r2SCAN+rVV10 predicts that monoclinic Sn3AsSe2 (C2/c, no. 15) has a colour CIELAB (L*) of 87, a colour CIELAB (a*) of -4, a colour CIELAB (b*) of 2 and a colour CIELAB (C*) of 5.

DFT-r2SCAN predicts that orthorhombic W3CrB3 (Cmcm, no. 63) has a colour CIELAB (L*) of 78, a colour CIELAB (a*) of 3, a colour CIELAB (b*) of 4 and a colour CIELAB (C*) of 5.

DFT-r2SCAN gives triclinic HgZnF6 (P-1, no. 2) a colour CIELAB (L*) of 57, a colour CIELAB (a*) of -4, a colour CIELAB (b*) of 23 and a colour CIELAB (C*) of 24.

DFT-r2SCAN gives Ti2MoRh (P4/mmm) a colour CIELAB (L*) of 81, a colour CIELAB (a*) of 2, a colour CIELAB (b*) of 6 and a colour CIELAB (C*) of 6.

DFT-r2SCAN predicts that rhombohedral Ca2Ni3Rh (R-3m, no. 166) has a colour CIELAB (L*) of 80, a colour CIELAB (a*) of 1, a colour CIELAB (b*) of 6 and a colour CIELAB (C*) of 6.

DFT-r2SCAN predicts that tetragonal Y2Ir5GaB2 (P4/mbm, no. 127) has a colour CIELAB (L*) of 76, a colour CIELAB (a*) of 0.00, a colour CIELAB (b*) of 0.00 and a colour CIELAB (C*) of 0.00.

DFT-r2SCAN gives monoclinic Ti8FeCo2 (C2/m, no. 12) a colour CIELAB (L*) of 80, a colour CIELAB (a*) of -1, a colour CIELAB (b*) of 0.00 and a colour CIELAB (C*) of 1.

DFT-r2SCAN gives rhombohedral Sc8CN3S3 (R-3m, no. 166) a colour CIELAB (L*) of 57, a colour CIELAB (a*) of -7, a colour CIELAB (b*) of 1 and a colour CIELAB (C*) of 7.